monoclinic CaNb2O6 (calcium metaniobate) [No. 12], (10-1) facet, O termination above O and NbO, from the bulk band edges | hybrid DFT (HSE06) | electron affinity 3.06 eV